{"formula": "CeCs₂S₃", "sg": "Cmcm", "xc": "r²SCAN+rVV10", "NN Ce–S separation [Å]": 2.51, "NN Cs–S separation [Å]": 3.47}
{"formula": "Rh₃Ni₂Sr", "sg": "P6/mmm", "xc": "r2SCAN", "NN Ni–Rh separation [Å]": 2.51, "NN Sr–Ni separation [Å]": 3.05}
{"formula": "Am₂LiCsO₄", "sg": "Cmcm", "xc": "r2SCAN", "NN Li–O separation [Å]": 1.97, "NN Am–O separation [Å]": 2.30, "NN Cs–O separation [Å]": 3.16}
{"formula": "K2FeF6", "sg": "C2/m", "xc": "r²SCAN+U", "NN Fe–F separation [Å]": 1.79, "NN K–F separation [Å]": 2.75}
{"formula": "Cs₅H₄Br", "sg": "C2/m", "xc": "r²SCAN+rVV10", "NN Cs–H separation [Å]": 3.11, "NN Cs–Br separation [Å]": 3.47}
{"formula": "InCu₂YBa₂O₇", "sg": "P4/mmm", "xc": "r²SCAN+U", "NN Cu–O separation [Å]": 1.92, "NN In–O separation [Å]": 2.01, "NN Y–O separation [Å]": 2.39, "NN Ba–O separation [Å]": 2.62}
{"formula": "GaYSi", "sg": "P3m1", "xc": "r2SCAN", "NN Ga–Si separation [Å]": 2.38, "NN Y–Ga separation [Å]": 3.01}
{"formula": "CdSrRb₂I₆", "sg": "R-3", "xc": "r²SCAN+rVV10", "NN Cd–I separation [Å]": 2.98, "NN Sr–I separation [Å]": 3.24, "NN Rb–I separation [Å]": 3.62}